Q: What does PW91 give for hexagonal diamond elemental silicon (11-20) (9.6 Å film, hydrogen-capped)?
A: The ionization energy is 4.83 eV.

Task: estimate the PBEsol result for the V_Ga× defect in GaInN2 in Pmc2_1, no. 26 (32-atom cell).
Answer: net spin magnetisation per cell 2.998 μ_B and max. atomic spin moment ms 0.441 μ_B

Q: What does PBE give for Sb substituting for Pb in PbCdS2 in R-3m (1 in 7) (remark: doubtful: it includes the strain energy of another functional's geometry)?
A: The energy of substitution is 1.54 eV.

Q: What does PBE give for a 2D form of MoWS4 in Cm, no. 8 (2 layers) (remark: doubtful)?
A: The EA is 4.17 eV.